compound & case & method & TS distance between the Ge and Si atoms that become bonded [Å] & TS distance between the H and Si atoms that become bonded [Å] & R(Ge-H) in the transition-state geometry, bond broken [Å] & lower bound on the imaginary frequency of the transition state [cm-1] \\
\hline
otherwise hydrogen-covered silicon (110) surface & reaction Ge2H6(g) → Ge2H5* + H* (dissociative adsorption) at two top atoms that surface each other across a trough (bare Si and bare Si), in-plane supercell area 1.25 nm² & r2SCAN+rVV10 & 3.43 & 1.68 & 1.71 & 60 \\